Calculated properties

Q: What does SOGGA give for trigonal SrLaIr in P3m1, no. 156 (remark: doubtful)?
A: The avg. Fermi velocity vF is 3.338 10⁵ m/s and the ħω_p,c is 2.357 eV.

Q: What does DFT (PBEsol) give for cubic Al2RuPd in Fm-3m, no. 225 (remark: doubtful)?
A: The avg. Fermi velocity vF is 5.159 10⁵ m/s.

Task: estimate the DFT (PBEsol) result for tetragonal Rh3Zn in P4/mmm, no. 123 (remark: doubtful).
Answer: avg. Fermi velocity vF 3.142 10⁵ m/s

Q: What does PBEsol+SOC give for cubic CuAg3 in Pm-3m, no. 221 (on the lattice of PdAg3) (remark: doubtful)?
A: The avg. Fermi velocity vF is 9.714 10⁵ m/s.

Task: estimate the SCAN result for tetragonal CdCuZn2 in P4/mmm, no. 123 (remark: doubtful).
Answer: avg. Fermi velocity vF 13.84 10⁵ m/s

Q: What does DFT-LDA give for tetragonal HfTi2In in P4/mmm, no. 123 (remark: doubtful)?
A: The avg. Fermi velocity vF is 2.352 10⁵ m/s.

Task: estimate the DFT (PBEsol) result for tetragonal NiPt2Zn in P4/mmm, no. 123 (on the lattice of NiCu2Zn) (remark: doubtful).
Answer: avg. Fermi velocity vF 3.777 10⁵ m/s

Task: estimate the MVS result for L1₂-ordered Pd3Ag (remark: doubtful).
Answer: avg. Fermi velocity vF 2.956 10⁵ m/s

Q: What does WC give for LaRu in P63/mmc?
A: The avg. Fermi velocity vF is 5.731 10⁵ m/s.

Q: What does hybrid DFT (HSE06) give for tetragonal CaSn2As in P4/mmm, no. 123 (remark: doubtful)?
A: The avg. Fermi velocity vF is 8.433 10⁵ m/s.

Q: What does DFT (PBEsol) give for hexagonal TiTaCu2 in P-6m2, no. 187 (remark: doubtful)?
A: The avg. Fermi velocity vF is 2.580 10⁵ m/s.

Task: estimate the DFT-LDA result for cubic NbAl in Fd-3m, no. 227 (remark: doubtful).
Answer: avg. Fermi velocity vF 3.989 10⁵ m/s

Q: What does hybrid DFT (HSE06) give for monoclinic ordered HgGa0.5Al0.5 in C2/m, no. 12 (remark: doubtful)?
A: The avg. Fermi velocity vF is 12.64 10⁵ m/s.

Q: What does r²SCAN+D3(BJ)+SOC give for cubic Zn3Ge in Pm-3m, no. 221 (remark: doubtful)?
A: The avg. Fermi velocity vF is 13.47 10⁵ m/s.

Q: What does HISS give for β-ZrSi in Cmcm, no. 63 (remark: doubtful)?
A: The avg. Fermi velocity vF is 5.865 10⁵ m/s.

Q: What does LAK give for RuIrGa2 in P4/mmm (remark: doubtful)?
A: The avg. Fermi velocity vF is 7.940 10⁵ m/s.

Task: estimate the optB88-vdW result for tetragonal ZrS in P4/nmm, no. 129 (-1.6% biaxial strain in the (110) plane) (remark: doubtful).
Answer: avg. Fermi velocity vF 4.813 10⁵ m/s

Task: estimate the DFT (PBEsol) result for Sc2RuNi in P4/mmm (at 5 GPa) (remark: doubtful).
Answer: avg. Fermi velocity vF 3.934 10⁵ m/s

Task: estimate the DFT (PBEsol) result for tetragonal Zr2RuZn in P4/mmm, no. 123 (remark: doubtful).
Answer: avg. Fermi velocity vF 3.477 10⁵ m/s

Q: What does DFT (PBEsol) give for tetragonal ZrIr2Li in P4/mmm, no. 123 (on the lattice of ZrIr2Zn) (remark: doubtful)?
A: The avg. Fermi velocity vF is 4.492 10⁵ m/s.

Task: estimate the OFR2 result for rhombohedral HfAs in R3m, no. 160 (remark: doubtful).
Answer: avg. Fermi velocity vF 3.464 10⁵ m/s

Q: What does AM05 give for rhombohedral BaCuGe2 in R-3m, no. 166?
A: The avg. Fermi velocity vF is 6.324 10⁵ m/s.

Q: What does WC give for cubic Sc2RuCo in Fm-3m, no. 225?
A: The avg. Fermi velocity vF is 5.310 10⁵ m/s.

Task: estimate the hybrid DFT (HSE06) result for hexagonal MgIrP in P-6m2, no. 187 (remark: doubtful).
Answer: avg. Fermi velocity vF 7.455 10⁵ m/s

Task: estimate the hybrid DFT (HSE06) result for monoclinic TaAu in P21/m, no. 11 (on the lattice of VAu).
Answer: avg. Fermi velocity vF 5.695 10⁵ m/s

Q: What does rSCAN give for hcp Cd (remark: doubtful)?
A: The avg. Fermi velocity vF is 12.33 10⁵ m/s.

Q: What does r²SCAN-L give for ZrInSi2 in P4/mmm (remark: doubtful)?
A: The avg. Fermi velocity vF is 6.099 10⁵ m/s.

Task: estimate the hybrid DFT (HSE06) result for orthorhombic InCuSb2 in Cmmm, no. 65 (remark: doubtful).
Answer: avg. Fermi velocity vF 9.377 10⁵ m/s

Task: estimate the hybrid DFT (HSE06) result for tetragonal CaPtLi2 in P4/mmm, no. 123 (on the lattice of CaPtAu2) (remark: doubtful).
Answer: avg. Fermi velocity vF 5.873 10⁵ m/s

Q: What does MGGAC give for trigonal Nb2CN in P3m1, no. 156 (remark: doubtful)?
A: The avg. Fermi velocity vF is 3.391 10⁵ m/s.

Task: estimate the DFT (PBEsol) result for hexagonal HfAgGe in P-6m2, no. 187 (remark: doubtful).
Answer: avg. Fermi velocity vF 2.895 10⁵ m/s

Task: estimate the DFT (PBEsol) result for ScAgSn2 in P4/mmm (remark: doubtful).
Answer: avg. Fermi velocity vF 5.806 10⁵ m/s